First-principles data

r2SCAN predicts that the β-BaMo₂TeO₉(0 0 1) surface (terminated by O over Te) has a surface relaxation Δz of the outer O atoms (relative to the slab center, outward positive) of 0.00 Å.
r2SCAN predicts that the (100) surface of Ba2Gd(BO3)2Cl [P21/m] (ending in O over Ba) has a surface relaxation Δz of the outer O atoms (relative to the slab center, outward positive) of -0.13 Å.
r2SCAN gives the YNb₂Al₄(1 0 1) surface [I4/mmm, #139] (terminated by half a plane of Y over Nb) a surface relaxation Δz of the outer Y atoms (relative to the slab center, outward positive) of -0.27 Å.
r2SCAN gives the NiAuBi₂(101̄0) surface [P3̄m1, #164] (terminated by Bi over NiAu) a surface relaxation Δz of the outer Bi atoms (relative to the slab center, outward positive) of -0.14 Å.
r2SCAN+U predicts that the alpha-MnMoO₄(0 1 0) surface [C2/m, #12] (terminated by 2 O (out of 6 O) over Mn, half a plane of Mo, 4 O (out of 6 O) and Mn₂Mo₂O₄) has a surface relaxation Δz of the outer O atoms (relative to the slab center, outward positive) of -0.01 Å.
r2SCAN predicts that the Pt₅SnP(0 0 1) surface [P4/mmm, #123] (terminated by half a plane of P over 2 Pt) has a surface relaxation Δz of the outer P atoms (relative to the slab center, outward positive) of -0.31 Å.
r2SCAN+rVV10 gives the Hg₃ZnS₄(1 1 0) surface [P4̄3m, #215] (terminated by half a plane of Hg over S) a surface relaxation Δz of the outer Hg atoms (relative to the slab center, outward positive) of -0.68 Å.
r2SCAN predicts that the Ti₃AuH₃(1 1 0) surface [Pm3̄n, #223] (terminated by half a plane of Au over TiH) has a surface relaxation Δz of the outer Au atoms (relative to the slab center, outward positive) of -0.29 Å.
r2SCAN gives the (010) surface of LaPt2Cu3 [Cmmm] (ending in half a plane of LaCu over Cu) a surface relaxation Δz of the outer La atoms (relative to the slab center, outward positive) of -0.46 Å and a surface relaxation Δz of the outer Cu atoms (relative to the slab center, outward positive) of -0.10 Å.
r2SCAN predicts that the (010) surface of AgCuNi2F8 [Cmmm] (ending in F over F and AgCuNi2F4) has a surface relaxation Δz of the outer F atoms (relative to the slab center, outward positive) of -0.05 Å.
r2SCAN predicts that the anti-ThCr2Si2-type La₂BiO₂(1 0 1) surface (terminated by half a plane of Bi over O) has a surface relaxation Δz of the outer Bi atoms (relative to the slab center, outward positive) of -0.69 Å.
r2SCAN predicts that the CoGa₂Al(0 1 0) surface [Cmcm, #63] (terminated by Al over 2 Ga) has a surface relaxation Δz of the outer Al atoms (relative to the slab center, outward positive) of -0.29 Å.